The (113) surface of cobalt disilicide (CoSi2) (fluorite structure, unreconstructed, terrace ending in a whole Si-Co-Si layer, vicinal to (111), third lowest-energy edge termination in PBEsol at midway chemical potentials, whose least coordinated atom is Co with 4 neighbours, with 1 fewer Si atom per period than the crystal and its terraces would have) was studied in r2SCAN+rVV10 on rescaled PBEsol geometries (remark: not checked against measurements), where its γ_surf (chemical potentials midway between the pure elements' limits) equals 2.80 J/m2.

Within rev-vdW-DF2, PF3(ads) → PF2(ads) + F(ads) on IrAl(110) with mixed Al/Ir termination (remark: this method missed its lab check; no saddle, as the path falls straight to the products) is found to have a maximum energy along the proposed reaction path, relative to the adsorbed reactant of 0.22 eV and a maximum energy along the proposed reaction path, relative to the gas-phase reactant of -1.76 eV.

Within DD-PBE0 on HSE06 geometries, As replacing Hf (As_Hf) in baddeleyite-type hafnium dioxide (charge 0, spin 1/2, about C1 symmetry) (remark: this charge is never the stable one) is found to have a total spin population on the As atoms of 0.34 electrons, a total spin population on the Hf atoms of 0.02 electrons and a total spin population on the O atoms of 0.65 electrons.

Within r2SCAN + T-matrix and Boltzmann transport, B on In's site in bixbyite In2O3 (Ia-3) (C2-symmetric In site, neutral, B relaxed off the site, like an interstitial beside a vacancy, 1e20 defects/cm³) (remark: this method missed its lab check) is found to have a κL (300 K, defect mass perturbation only) of 12.8 W/(m·K) and a lattice thermal conductivity at 300 K with defect scattering from force-constant changes only of 8.73 W/(m·K).

gaseous MoH(CO)5 (name: pentacarbonylhydridomolybdenum) was studied in ωB97X-D3(BJ), where its Mo–H interatomic distance equals 1.745 angstrom, its min. Mo-C distance (centre to ligand) equals 2.046 angstrom, its maximum Mo–C distance (central atom to ligand) equals 2.083 angstrom, its smallest C–Mo–C valence angle equals 84 °, its largest C–Mo–C bond angle equals 171 ° and its smallest C–Mo–H bond angle equals 72 °.

HfO2 in the tetragonal P42/nmc structure with Bi replacing 12.5% of the cations, charge-balanced by vacancies on 3.12% of the O sites (stress-free, one quasi-random Hf28Bi4O62 cell) was studied in DFT (r2SCAN) (remark: not checked against measurements; the tetragonal cell is distorted, and is tetragonal only on average), where its shortest pseudocubic lattice parameter equals 5.123 angstrom, its pseudocubic lattice parameter bpc, with apc ≤ bpc ≤ cpc equals 5.126 angstrom and its longest pseudocubic lattice parameter equals 5.220 angstrom.

Within rev-vdW-DF2, AlH2(N(CH3)3) adsorbed on the Rh(111) surface is found to have a net Bader charge of the adsorbate of 1.39 e, a change in work function due to adsorption of one adsorbate per 1.01 nm² of -2.40 eV and a wavenumber of the stiffest harmonic adsorbate mode of 3043 cm⁻¹.

Within optB88-vdW//rev-vdW-DF2, the reaction Ru(dmbd)(CO)3* → Ru(CH3C(CH)C(CH2)CH3)(CO)3* + H* on Ru(10-15) (dmbd: 2,3-dimethylbutadiene) (remark: the same calculation in rev-vdW-DF2 missed its lab check; it probably has a faster way to split) is found to have a forward barrier Ea,fwd, referenced to the adsorbed reactant of 1.22 eV and a transition-state energy relative to the gas-phase reactant of -2.62 eV.

Within rev-vdW-DF2, SiBrI2(a) → SiBrI(a) + I(a) on the Si-terminated (112) face of the tetragonal polymorph of MoSi2 (remark: the surface itself rearranges) is found to have a Si-I bond length in the transition state (breaking bond) of 2.88 angstrom, an imaginary frequency of the transition state (magnitude, rigid slab) of 7 cm⁻¹, a transition-state net Bader charge of the adsorbate of -0.36 e and a zero-point energy correction to the forward activation energy of -0.02 eV.

Within RPBE, interstitial carbon at the asymmetric Σ27 grain boundary (1 -4 1)/(-11 -4 5) in body-centred cubic molybdenum (35.4° misorientation) (site ranked 43 of 67 from the most stable by a learned potential, 0.79 solute atoms per nm²) (remark: not checked against measurements) is found to have a binding energy relative to the solute's most stable bulk Mo site, negative when bound of -0.61 eV.

The reaction Si-N + CH3OH → Si-OCH3 + H-N of one molecule with one Si-N bond in SiN:H (amorphous, H content 20 at.%, model Si44N62H26) (at one 1.76 Å bond picked as typical, with the attacked Si bonded to 4 N, and the leaving N to 1 H and 2 Si at angles of 103° and 121° to the bond) was studied in r2SCAN+rVV10 (remark: the glass is a bond-switching model), where its calculated supercell bandgap at the Γ point prior to insertion of the molecule equals 4.42 eV and its calculated cell bandgap at the Γ point with the molecule adjacent, prior to reaction equals 4.38 eV.

One NO molecule in amorphous-phase Si4O5N2 was studied in transition-state theory on PBE0-D3(BJ) on r2SCAN+rVV10 geometries (remark: not checked against measurements; a learned potential made the glass; the search can miss sites where the gas takes an electron or reacts; uncertain by an order of magnitude or more; a real film may be far more permeable), where its decadic logarithm of the gas permeability coefficient in mol/(m s Pa), low-concentration limit, 25 °C, median of 5 model cells equals -41.3, its decadic logarithm of the gas permeability coefficient in mol/(m s Pa), low-concentration limit, 200 °C, median of 5 model cells equals -31.8, its decadic logarithm of the gas permeability coefficient in mol/(m s Pa), low-concentration limit, 400 °C, median of 5 model cells equals -26.9 and its decadic logarithm of the gas permeability coefficient in mol/(m s Pa), low-concentration limit, 900 °C, median of 5 model cells equals -21.8.

the gas-phase ligand exchange Al(CH3CH(CH3)O)(CH3)2 + AlH3 → AlH(CH3CH(CH3)O)(CH3) + AlH2(CH3) was studied in collision-limit rate theory on PW6B95-D3(BJ)//ωB97X-D3(BJ) (remark: not checked against measurements; no saddle was found, and the real rate may be far lower; the pair may be trapped as a complex), where its upper-bound log₁₀[k∞(100 °C)/(cm³ molec⁻¹ s⁻¹)] equals -9.5, its upper-bound log₁₀[k∞(200 °C)/(cm³ molec⁻¹ s⁻¹)] equals -9.4, its upper-bound log₁₀[k∞(300 °C)/(cm³ molec⁻¹ s⁻¹)] equals -9.4 and its upper-bound log₁₀[k∞(400 °C)/(cm³ molec⁻¹ s⁻¹)] equals -9.3.

cubic BAs (F-43m) (300 K, relaxation-time approximation) was studied in r2SCAN + Boltzmann transport (3- and 4-phonon and isotope scattering), where its mean free path below which phonons carry 10% of the heat equals 480 nm, its mean free path below which phonons carry 50% of the heat equals 880 nm and its mean free path below which phonons carry 90% of the heat equals 1500 nm.

Within ωB97M-V//ωB97X-D3(BJ), gaseous WH2F3 (name: trifluorodihydridotungsten) (remark: a ground state's spin is unsure; spin-contaminated) is found to have an E(anion, optimized) − E(anion, neutral geometry) of -1.30 eV.

Within r2SCAN+rVV10, wz-AlN:In,Gd with 16.7% In and 16.7% Gd as percentages of all cation sites (stress-free, one quasi-random Al32In8Gd8N48 cell) is found to have an effective coordination number (ECN) of Al of 4.0, an average first-shell bond length of Al of 1.916 angstrom, an effective coordination number (ECN) of In of 4.0, an average first-shell bond length of In of 2.144 angstrom, an effective coordination number (ECN) of Gd of 4.0 and an average first-shell bond length of Gd of 2.247 angstrom.

One HF molecule in SiOCN glass (H atomic fraction 11%, model stoichiometry Si40O40N18C10H14) (at one cell's lowest site, centred 1.83 Å from the nearest atom of the undisturbed glass, closest contact H to N 1.45 Å, at rest) was studied in r2SCAN+rVV10 (remark: the glass is a bond-switching model; for the intact gas, which may also react with the glass), where its maximum guest harmonic frequency in the frozen-host approximation equals 2020 cm⁻¹, its 2nd highest harmonic frequency from the guest-only partial Hessian equals 1150 cm⁻¹, its 3rd highest harmonic normal-mode frequency of the gas species with the glass network fixed equals 1130 cm⁻¹, its guest harm. vib. freq. (4th highest, glass fixed) equals 310 cm⁻¹, its guest harm. vib. freq. (5th highest, glass fixed) equals 190 cm⁻¹ and its guest harm. vib. freq. (6th highest, glass fixed) equals 120 cm⁻¹.

Within r2SCAN + Boltzmann transport with a constant mean free path, ZrBi2 (Pnnm) (r2SCAN structure, axes c < a < b) (remark: this method missed its lab check; without dispersion, so weakly bound layers or chains may lie too far apart; the mean Hall coefficient's sign depends on the scattering that is assumed; the bands' parts of the mean Hall coefficient nearly cancel, so unequal scattering could change even its sign; so anisotropic that a polycrystal's value can lie far from the mean) is found to have an ordinary RH (B ∥ a, B → 0, 295 K) of 40.5 ×10⁻¹⁰ m³/C, a weak-field ordinary Hall coefficient at 295 K with the magnetic field along the b axis of 7.49 ×10⁻¹⁰ m³/C, a low-field ordinary Hall coefficient RH at 295 K for B ∥ c of -10.2 ×10⁻¹⁰ m³/C and a low-field ordinary Hall constant at 295 K, averaged over field directions (positive if hole-like) of 12.6 ×10⁻¹⁰ m³/C.

Within hybrid DFT (HSE06), N interstitial migration in rutile germanium oxide (path: the lowest for long-range travel, charge -1) (remark: not checked against measurements) is found to have a migration barrier of 2.30 eV, an activation volume for migration (positive when the barrier increases with pressure) of -3.0 Å³, a strain derivative of the migration barrier for biaxial strain in the (001) plane (tensile positive) of 189 meV/%, a lowest (signed) strain coefficient of the migration energy among orientations, under uniaxial tension along [100] of 27 meV/% and a largest (most positive) strain coefficient of the migration energy among orientations, under uniaxial tension along [100] of 76 meV/%.

The reaction OH* + CF3COOH → O2CCF3* + H2O (surface group's replacement) on amorphous SiO2 with 4.1 OH per nm² (1.45 nm² cell) was studied in ωB97M-V//r2SCAN+rVV10 (remark: not checked against measurements; one patch of a glass that a learned potential made), where its reactant adsorption energy (negative if bound) equals -0.99 eV, its E_rxn (separated products vs. separated reactants) equals 0.04 eV, its overall reaction energy at the best site found, separated reactants to separated products equals -0.08 eV, its E_rxn with the gaseous product still adsorbed, relative to the separated reactants equals -0.45 eV and its desorption energy of the gaseous product equals 0.49 eV.

Within PBEsol ΔSCF on r2SCAN+rVV10 geometries, a surface Ga atom (bonded to 3 O, and to O of the adsorbate; 0.2 Å below the adsorbate-free surface's top heavy atom) beside reacted acetylacetone (enol) (split into C5H7O2 (on Ga) and H (on O)) on clean β-Ga2O3(010) slab (coverage 0.73 per nm²) (remark: its lab check passed, but had no case like this; the surface is metastable, as it has a lower form; its calibration, in a metal, may not carry over; other products may be lower) is found to have an EB(Ga 2p3/2) (adsorbate-free surface E_vac = 0, calibrated to one experimental line) of 1122.82 eV.

CaPtIn2 (Cmcm) (r2SCAN structure, axes a < c < b) was studied in hybrid DFT (HSE06), where its ρ₀λ product along a (constant mean free path approximation) equals 15.1 ×10⁻¹⁶ Ω m², its b-axis ρ₀λ figure of merit in the constant-mean-free-path approximation equals 21.7 ×10⁻¹⁶ Ω m², its c-axis ρ₀λ figure of merit in the constant-mean-free-path approximation equals 12.0 ×10⁻¹⁶ Ω m² and its ratio λ/⟨σ⟩ of mean free path to direction-averaged conductivity (constant λ) equals 15.3 ×10⁻¹⁶ Ω m².

An O atom (bonded to 2 In and 1 Zn; 3.64 Å from the defect) at an O vacancy holding two H (charge 0; as two H on metals; the missing O was bonded to 3 In and 1 Ga; nearest metals Ga at 1.9 Å, In at 2.3 Å, In at 2.6 Å, In at 2.6 Å and Ga at 3.3 Å) in amorphous In-Ga-Zn oxide (In:Ga:Zn = 2:1:2) was studied in HSE06 on r2SCAN geometries (remark: such values missed their lab check; a learned potential made the glass), where its ¹⁷O NMR quadrupolar coupling parameter C_Q equals 5.64 MHz.

An In atom (bonded to 5 O at 2.04 to 2.20 Å) in amorphous mixed oxide of indium, gallium and zinc in the atomic proportions 1:3:2 (defect-free, quenched sample 2) was studied in r2SCAN with semicore states (remark: such values missed their lab check, which had only other elements; a learned potential made the glass), where its C_Q (e²qQ/h) of ¹¹⁵In equals -257 MHz.

Within RPBE//r2SCAN+rVV10, the reaction Hf(NEtMe)4 → Hf(NEtMe)3* + NEtMe* (dissociative adsorption) on bare Ge(100), with buckled dimers (p(2×2)) (1.28 nm² cell) (remark: r2SCAN+rVV10 missed its lab check on barriers; a lower path may exist; crowded by its periodic images) is found to have an activation energy from the adsorbed state of 0.19 eV, an apparent activation energy (TS relative to the separated reactants) of 0.62 eV, a reverse barrier of 0.17 eV and an overall barrier height, largest energy difference between any state and a later, higher one of 0.62 eV.

Within DD-PBE0 on HSE06 geometries, Cu on Si's site in zinc-blende SiGe (F-43m) (an ordered alloy, charge 0, spin 1/2, about Cs symmetry, nucleus: Si with 4 Ge at 2.40 Å, 6.07 Å from the atom with the most spin) (remark: not the lowest state that a search found; not HSE06's ground state; probably depends on the cell's size; a mean over unlike nuclei or directions; sensitive to the k-mesh) is found to have a Voronoi spin population of the atom of 0.015 electrons.

N on O's site in amorphous InGaZnO4 of low density (4.75 g/cm³) (at an O site originally bonded to Zn at 2.06 Å, In at 2.07 Å, In at 2.09 Å) was studied in hybrid DFT (HSE06) (remark: a learned potential made the glass; not checked against measurements, and a related check on crystals missed; a single hole may be bound too weakly; one site in one model), where its effective Hubbard correlation energy U of the defect equals 0.40 eV.

the gas-phase dissociation BCl2(OEt)⁺ → BCl(OEt)⁺ + Cl was studied in ωB97M-V//ωB97X-D3(BJ) (remark: not checked against measurements), where its D(0 K) equals 0.90 eV.

a shorted capacitor of polar (Pca21) Hf0.5Zr0.5O2 (001) between W(110) electrodes (8 cation planes thick, ordered alloy, bcc W strained to fit the film, abrupt single-domain model, polarization counted from cubic fluorite, with 1/2 O added and 1/2 H added for each outermost cation at its top interface, polarized away from the top interface, planes counted from the interface that the polarization points away from) was studied in r2SCAN+rVV10 (remark: not checked against measurements), where its polar cation–anion offset (out of plane, cation plane no. 7) equals 0.31 angstrom.

Within r2SCAN+rVV10, the band of the symmetric N-H stretch of NH2 bonded to Si (2 modes per cell) at the reacting site after the step N-H* + Hf(NEtMe)4 → N-Hf(NEtMe)3* + HNEtMe on β-Si3N4(0001) with 6.0 NH2 and 6.0 NH per nm² (1.5 nm² cell) (remark: the product may have lower forms) is found to have an average interatomic distance in the bonds that stretch of 1.012 angstrom and an interatomic force constant along the bond axis, from the Cartesian Hessian of 41.5 eV/Å².

Within RPBE//rev-vdW-DF2, the reaction TiCpCl2* + AlH(CH3)2Cl* → Ti(CH3)CpCl2* + AlH(CH3)Cl* on Al-terminated γ-TiAl(110) (remark: may include the slab's own magnetism; a bond is so stretched that an adsorbate may be little more than its pieces; the barrier may be far too high, as the path may not begin at the reactant's lowest pose; only an estimate, as no saddle converged; further bonds break past the saddle) is found to have an Ea relative to separately adsorbed reactants of 1.69 eV.

Within r2SCAN+rVV10//rev-vdW-DF2, an adsorbed Br atom on the Si-terminated HfSi(210) surface (b < c < a) (remark: the same calculation in rev-vdW-DF2 missed its lab check on binding energies) is found to have a G_ads (harmonic), 10 Pa, 200 °C of -2.62 eV, a G_ads (harmonic), 10 Pa, 300 °C of -2.42 eV and a G_ads (harmonic), 10 Pa, 400 °C of -2.22 eV.